DFT-PBEsol run on monoclinic SrCa2In2As4 (C2/m) (remark: doubtful: the gap is so narrow that the bands may be inverted) finished: hole eff. mass (directional harmonic avg.) = 0.201 m0
DFT-PBEsol run on rhombohedral Na4AgI5 (R-3m) finished: hole eff. mass (directional harmonic avg.) = 0.964 m0, Voigt–Reuss–Hill shear modulus = 9.38 GPa, Hill Young's modulus EH = 24.44 GPa, elastic stiffness constant C11 = 32.44 GPa, elastic stiffness constant C12 = 15.37 GPa
DFT-PBEsol run on rhombohedral MgPtO3 (R3c) finished: hole eff. mass (directional harmonic avg.) = 1.659 m0, Voigt–Reuss–Hill shear modulus = 88.75 GPa, Hill Young's modulus EH = 231.8 GPa, elastic stiffness constant C11 = 309.6 GPa, elastic stiffness constant C12 = 144.3 GPa
r²SCAN+rVV10 run on Sn2HfSiO6 (R3) finished: hole eff. mass (directional harmonic avg.) = 0.471 m0